Q: What does HSE06+D3 give for C14H4Br10 [P-1] (at 1 GPa)?
A: The me* is 0.63 m_e.

Q: What does DFT (PBEsol) give for ordered ZrRhSb0.75As0.25 [P-43m, No. 215] (remark: doubtful)?
A: The me* is 2.20 m_e.

Task: estimate the mTASK result for Y4C3 [I-43d, No. 220] (at 4.5 GPa).
Answer: me* 0.21 m_e

Experimentally, ZnS (phase not stated) has an electron mass of 0.28 m_e (at Γ).
Q: What does GLLB-SC give for 4H-ZnS?
A: The me* is 0.20 m_e.

Q: What does optB88-vdW give for BaCaPH [P63mc]?
A: The me* is 1.27 m_e.

Q: What does DFT (PBEsol) give for ordered Cs0.5Rb1.5ZnSn [Pm, No. 6]?
A: The me* is 0.70 m_e.

Q: What does r2SCAN+D3(BJ)-ATM give for C2H6S2 [P212121, No. 19]?
A: The me* is 1.46 m_e.

Task: estimate the TPSS result for LiZrIrSi [F-43m].
Answer: me* 0.45 m_e

Task: estimate the DFT (PBEsol) result for In2Al5As4P3 [R3m, No. 160] (at 1 GPa).
Answer: me* 0.35 m_e

Task: estimate the MS1 result for BaPbHf2O6 [Fm-3m, No. 225].
Answer: me* 0.37 m_e

Task: estimate the DFT (r2SCAN) result for PbSrBiSbO6 [F-43m, No. 216].
Answer: me* 0.35 m_e

Q: What does r2SCAN+D3(BJ) give for Cs2InH5 [P4/mmm, No. 123]?
A: The me* is 0.42 m_e.

Task: estimate the TASK result for ordered Mg0.5Hg0.25Cd0.25Se [P3m1, No. 156].
Answer: me* 0.18 m_e

Q: What does MS-PBEl give for Zr2PtS2Se4 [P3m1]?
A: The me* is 0.58 m_e.

Task: estimate the r2SCAN+SOC result for Lu3Ga2Al2N7 [R3m, No. 160].
Answer: me* 0.33 m_e

Task: estimate the DFT (r2SCAN) result for BaIn2O4 [P21/m, No. 11] (-1.6% biaxial strain in the (100) plane).
Answer: me* 0.34 m_e

Task: estimate the r2SCAN+rVV10 result for C7H5NO5 [P-1] (-0.8% biaxial strain in the (100) plane) (remark: doubtful).
Answer: me* 3.33 m_e

Task: estimate the DFT (PBEsol) result for CdHfN2 [P3m1, No. 156].
Answer: me* 0.21 m_e

Q: What does GLLB-SC give for ordered WSe1.25S0.75 [Cm, No. 8] (remark: doubtful)?
A: The me* is 0.53 m_e.

Task: estimate the LDA (VWN) result for RbF [Fm-3m, No. 225] (on the lattice of CsF).
Answer: me* 0.49 m_e

Q: What does rev-vdW-DF2 give for C4H10N4O2 [P-1, No. 2] (at 4 GPa)?
A: The me* is 2.15 m_e.

Q: What does EV93 give for CF-type CaAl2O4 (at 12 GPa)?
A: The me* is 0.89 m_e.

Task: estimate the hybrid DFT (HSE06) result for Y5Ga3N8 [C222] (remark: doubtful).
Answer: me* 0.37 m_e

Task: estimate the DFT (r2SCAN) result for Mg5SnSTeSe4 [Cm, No. 8].
Answer: me* 0.38 m_e

Task: estimate the DFT (PBEsol) result for LiAlTiSe4 [I-4, No. 82].
Answer: me* 0.87 m_e

Q: What does TPSS give for AlB4N5 [I-4, No. 82] (+3% uniaxial strain along [001])?
A: The me* is 0.41 m_e.

Task: estimate the DFT (r2SCAN) result for SrCaSc4O8 [Amm2].
Answer: me* 0.82 m_e

Q: What does HSE06+D3(BJ) give for CaClI [C2/m] (remark: doubtful)?
A: The me* is 0.71 m_e.

Q: What does DFT (r2SCAN) give for double perovskite Ba2YSbO6 (+2.25% shear strain between [110] and [001])?
A: The me* is 0.43 m_e.

Task: estimate the DFT (r2SCAN) result for Mg3Cd2ZnTe6 [P-4m2, No. 115].
Answer: me* 0.16 m_e

Task: estimate the DFT (LDA) result for CS2 [P42/mnm] (+1.5% biaxial strain in the (001) plane).
Answer: me* 0.83 m_e

Task: estimate the TASK result for NaBeAs [P4/nmm, No. 129].
Answer: me* 0.41 m_e